Calculated properties

With r2SCAN+rVV10, we obtain for the band of the symmetric C-H stretch of CH3 bonded to C (6 modes per cell) at the reacting site after the step O-H* + Mo(NtBu)2(NMe2)2 → O-Mo(NtBu)2(NMe2)* + HNMe2 on OH-terminated α-cristobalite SiO2(101) with 4.9 single Si-OH groups per nm² (cell covering 1.6 square nanometres) (remark: such values missed their lab check in r2SCAN+rVV10; the product may have lower forms) a harmonic wavenumber of the lowest mode in the band of 3007 cm⁻¹ and an ω_harm (highest mode of the band) of 3022 cm⁻¹. Calculations on the band of the antisymmetric Si-H stretch of SiH3 bonded to Ge (2 modes per cell) at the reacting site after the step SiH4(g) → SiH3* + H* (at neighbouring atoms of two dimers in one row (bare Ge and bare Ge)) on clean 2×1-reconstructed Si(001) surface (cell covering 2.4 square nanometres) with r2SCAN+rVV10 (remark: the product may have lower forms) yield a harmonic wavenumber of the lowest mode in the band of 2224 cm⁻¹ and an ω_harm (highest mode of the band) of 2232 cm⁻¹.